Calculated properties

compound & symmetry & theory & result \\
\hline
YPt & Cmcm & DFT-r2SCAN & Bader partial charge averaged over Y sites 1.75 e; Bader partial charge averaged over Pt sites -1.75 e \\
Ag$_{6}$RhF$_{8}$ & R$\bar{3}$m & DFT-r2SCAN & Bader partial charge averaged over Ag sites 0.61 e; Bader partial charge averaged over Rh sites 1.71 e; Bader partial charge averaged over F sites -0.67 e \\
MnNiPdAl & I$\bar{4}$m2 & DFT-r2SCAN & Bader partial charge averaged over Mn sites 0.69 e; Bader partial charge averaged over Ni sites -0.75 e; Bader partial charge averaged over Pd sites -1.60 e; Bader partial charge averaged over Al sites 1.66 e \\
Sc$_{8}$PdIn$_{3}$ & P6$_{3}$mc & DFT-r2SCAN & Bader partial charge averaged over Sc sites 1.32 e; Bader partial charge averaged over Pd sites -3.19 e; Bader partial charge averaged over In sites -2.44 e \\
UTiNb$_{2}$O$_{10}$ & Fddd & DFT-r2SCAN & Bader partial charge averaged over U sites 3.06 e; Bader partial charge averaged over Ti sites 2.42 e; Bader partial charge averaged over Nb sites 2.86 e; Bader partial charge averaged over O sites -1.12 e \\
CrFe3B2 & Fmm2 & DFT-r2SCAN & Bader partial charge averaged over Cr sites 0.75 e; Bader partial charge averaged over Fe sites 0.26 e; Bader partial charge averaged over B sites -0.77 e \\
C6H19N7O4 & P-1 & r2SCAN+rVV10 & Bader partial charge averaged over C sites 1.37 e; Bader partial charge averaged over H sites 0.33 e; Bader partial charge averaged over O sites -1.29 e; Bader partial charge averaged over N sites -1.34 e \\
La$_{4}$PdO$_{7}$ & C2/m & DFT-r2SCAN & Bader partial charge averaged over La sites 2.10 e; Bader partial charge averaged over Pd sites 0.77 e; Bader partial charge averaged over O sites -1.31 e \\
TiNbMoZn & P4mm & DFT-r2SCAN & Bader partial charge averaged over Ti sites 1.16 e; Bader partial charge averaged over Nb sites 0.56 e; Bader partial charge averaged over Mo sites -0.88 e; Bader partial charge averaged over Zn sites -0.84 e \\
NiPt6Ga2 & C2/m & DFT-r2SCAN & Bader partial charge averaged over Ni sites 0.46 e; Bader partial charge averaged over Pt sites -0.39 e; Bader partial charge averaged over Ga sites 0.94 e \\
SrCuN & Pnma & DFT-r2SCAN & Bader partial charge averaged over Sr sites 1.43 e; Bader partial charge averaged over Cu sites 0.18 e; Bader partial charge averaged over N sites -1.62 e \\
La$_{4}$AsP$_{3}$ & Cmmm & r2SCAN+rVV10 & Bader partial charge averaged over La sites 1.71 e; Bader partial charge averaged over As sites -1.66 e; Bader partial charge averaged over P sites -1.72 e \\
Ti$_{3}$Al & Pmmn & DFT-r2SCAN & Bader partial charge averaged over Ti sites 0.45 e; Bader partial charge averaged over Al sites -1.34 e \\
Fr$_{2}$CoF$_{6}$ & Fm$\bar{3}$m & r2SCAN+U & Bader partial charge averaged over Fr sites 0.96 e; Bader partial charge averaged over Co sites 1.99 e; Bader partial charge averaged over F sites -0.65 e \\
La$_{2}$Pd$_{9}$Al$_{16}$ & Immm & DFT-r2SCAN & Bader partial charge averaged over La sites 1.49 e; Bader partial charge averaged over Pd sites -2.98 e; Bader partial charge averaged over Al sites 1.49 e \\
Ru2NbSn & I4/mmm & DFT-r2SCAN & Bader partial charge averaged over Ru sites -0.84 e; Bader partial charge averaged over Nb sites 1.28 e; Bader partial charge averaged over Sn sites 0.39 e \\